Calculated properties

TPSS predicts that ε-ZrH2 (I4/mmm) has a density of states N(E) averaged over approximately EF ± 0.4 eV of 0.243 states/eV per atom.

WC predicts that a (111)-oriented slab of gold (roughly 12 angstroms thick) has a density of states N(E) averaged over approximately EF ± 0.2 eV of 0.312 states/eV per atom.

PET-OMat-S (machine-learned potential) predicts that orthorhombic AsClK2Na2 (Pmn21) has an atomic volume of 31 Å3/atom.

rev-vdW-DF2 predicts that a P-on-Se substitution (P_Se) (next to 3 W) in hexagonal CrSe4W (P-6m2) (1/16 substitution) has an a-axis length of 3.260 Å, a cell parameter along the c axis of 12.64 Å, a doped-site bond distance d_avg, averaged over the 3 nearest neighbours of 2.413 Å and an atomic volume change ΔΩ/Ω0 of -1.704 %.

MACE-MPA-0 (machine-learned potential) predicts that GaBNP (P3m1) has an atomic volume of 12 Å3/atom.

DFT (PBE) gives trigonal vanadium disulfide (P-3m1) (remark: doubtful: it includes the strain energy of another functional's geometry) a ΔEf of -0.8 eV/atom.

DFT (PBE) predicts that neutral H at an interstitial site (H_i) in calcite-type iron borate (R-3c) (calculated in a cell of 40 atoms) has a calculated largest gap near EF of 0.685 eV and a calculated occupied-unoccupied gap of 0.000 eV.

SevenNet-l3i5 (machine-learned potential) predicts that the (10-10) facet of trigonal CsI2Tl (P-3m1) (slab thickness = 9.0 Å) has a surface formation energy of 0.1 J/m2.

DFT (PBEsol) gives rhombohedral LiNaO6Ta2 (R3) an atomic volume of 11 Å3/atom.

DFT-LDA predicts that the (10-10) facet of wurtzite gallium phosphide (P63mc) (slab thickness = 9.9 Å) has a surface formation energy of 0.9 J/m2. Experimentally, GaP (zinc-blende, F-43m) has a surface energy of 1.9 J/m² ((110) face).

DFT (PBEsol) gives monoclinic AlAs2Ga4InP4 (Cm) an average distance from In to its 4 nearest neighbors of 2.550 Å and an average distance from Al to its 4 nearest neighbors of 2.413 Å.

DFT (PBEsol) predicts that the (1 1 0) facet of orthorhombic Ge2Si2TaTi (F222) (slab thickness = 4.2 Å) has a mean NN distance of 2.560 Å, a slab thickness between the outermost nuclei of 3.005 Å and a minimum atomic pair distance r_min of 2.514 Å.